Q: What does HSE06 ΔSCF on r2SCAN+rVV10 geometries give for an N atom (in C16H41N4Nb; bonded to C and Nb) of reacted Nb(NtBu)(NEt2)3 (turned into C16H41N4Nb (with H2 from the slab, on O)) on α-cristobalite SiO2(101) with 4.9 single silanols per nm² (coverage 0.61 per nm²) (remark: its lab check passed, but had no case like this; other products may be lower)?
A: The N 1s core-electron binding energy (CEBE) from the adsorbate-free substrate's vacuum level on a scale anchored to one measured line is 403.20 eV.

Q: What does r2SCAN ΔSCF on r2SCAN+rVV10 geometries give for a surface N atom (bonded to 3 H and Si; donating an H bond to Cl, donating 2 H bonds to N; level with the adsorbate-free surface's top heavy atom) beside reacted HCl (split into Cl (with no bond to the surface) and H (on N)) on β-Si3N4(10-10) with 4.5 NH2 and 4.5 NH per nm² (coverage 0.76 per nm²) (remark: its lab check passed, but had no case like this; other products may be lower)?
A: The N 1s core-electron binding energy (CEBE) from the adsorbate-free substrate's vacuum level on a scale anchored to one measured line is 404.19 eV, the ΔBE(N 1s) vs. the substrate peak is 2.85 eV, the N 1s initial-state shift vs. the substrate line is 1.94 eV and the N 1s final-state shift vs. the substrate line is 0.91 eV.